At the DFT (PBEsol) level, NaAgHgGeSSe$_{3}$ (space group P1) ((010)-plane biaxial strain: -1%) shows an energy difference ΔE with respect to the unstrained lattice of 0.381 meV atom⁻¹ and a mean biaxial stress (tension positive) of -0.204 GPa. At the hybrid DFT (HSE06) level, MgScCu4 (space group F-43m) shows a compression modulus of 97 GPa. According to DFT (LDA), CaAuP (space group P6$_{3}$/mmc) (remark: doubtful: it includes the strain energy of another functional's geometry) has an enthalpy of formation of -0.97 eV/atom. According to rev-vdW-DF2, TaMoN (space group P4/nmm) has a wavenumber of the lowest-lying optical phonon at the Brillouin zone centre (negative if imaginary) of 112.9 cm-1. At the MACE-MPA-0 (machine-learned potential) level, Ag$_{2}$InGaSeTe$_{3}$ (space group P1) (P = 4 GPa) shows a wavenumber of the lowest-lying optical phonon at the Brillouin zone centre (negative if imaginary) of 20.85 cm-1. According to DFT (LDA), Sc$_{2}$SSe$_{2}$ (space group Immm) has a G$_{H}$ of 39.32 GPa, a Hill Young's modulus E$_{H}$ of 96.69 GPa, a ν (Hill average) of 0.229, an aggregate compressional wave velocity V$_{P}$ of 5.083 km s⁻¹, a transverse acoustic velocity v$_{T}$ in polycrystalline form of 3.012 km s⁻¹ and a Debye temperature from elastic wave velocities of 357.5 K. At the optPBE-vdW level, AgHg$_{2}$BSe$_{4}$ (space group I$\bar{4}$) ((001)-plane biaxial strain: -1.6%) shows an energy difference ΔE with respect to the unstrained lattice of 2.006 meV atom⁻¹ and a mean biaxial stress (tension positive) of -0.790 GPa. At the DFT (r2SCAN) level, Ru$_{5}$Ge (space group P2/m) (uniaxial [010] strain of +2%) shows a V/N of 13.9 Å^3/atom. At the DFT (r2SCAN) level, Cu$_{2}$CdSiSe$_{4}$ (space group Pmn2$_{1}$) ([100] axis strained by +2%, remaining dimensions unchanged) (remark: without LO-TO splitting) shows a top zone-centre optical mode of 402 cm-1. According to PET-MAD-S 1.6 (machine-learned potential), Mg4ZnS4Te (space group Imm2) has an enthalpy of formation of -1.39 eV/atom. At the HISS level, ScGa$_{2}$Al$_{3}$ (space group P$\bar{4}$m2) shows a calculated E$_{g}$ of 0.00 eV. At the DFT (r2SCAN) level, Hg$_{3}$SeTe$_{2}$ (space group I$\bar{4}$m2) ([100] axis strained by -2.25%, remaining dimensions unchanged) shows an energy difference ΔE with respect to the unstrained lattice of 3.523 meV atom⁻¹ and a stress along the uniaxial loading direction (positive for tension) of -1.535 GPa.